First-principles data

| crystal | space group | system | method | result |
|---|---|---|---|---|
| InSnAgSe3 | Cmcm | - | GGA-PBEsol | formation energy -0.3 eV atom⁻¹ |
| AlPt2Co3 | - | slab model of the (110) surface, about 8 Å thick ({110} on the underlying tetragonal axes), with Cu for the outermost Al | GGA-PBEsol | N(E) within ~0.2 eV of EF 1.395 states/eV per atom; electron spin polarization in an energy window around EF -61.61 %; maximum spin magnetic moment on a single atom 2.007 μB |